{"compound": "m-HfO2", "system": "Y_Hf–Sc_Hf complex, charge 0, atom: Y with 7 O at 2.17 to 2.36 Å, part of the defect", "method": "HSE06 ΔSCF on r2SCAN geometries", "remark": "such values missed their lab check, which had only other elements", "Y 3d core-level shift with respect to Y_Hf in the -1 charge state [eV]": 0.38}
{"compound": "α-cristobalite SiO2(101) with a single-silanol density of 4.9 nm⁻²", "system": "band of the symmetric Si-C stretch of CH3 bonded to Si (mixed with the symmetric Si-O stretch of O bonded to two Si; one mode per cell) at the reacting site before the step O-SiMe3* + MgCp2 → O-Mg(C5H5)* + Si(C5H5)Me3 (earlier: SiMe3(NMe2) binds at O-H and loses NMe2 as HNMe2), cell area 1.6 nm²", "method": "DFT (PBEsol)", "remark": "not checked against measurements; less sure, as it couples to atoms that were held", "IR intensity per cell with the field normal to the surface [km/mol]": 4.9}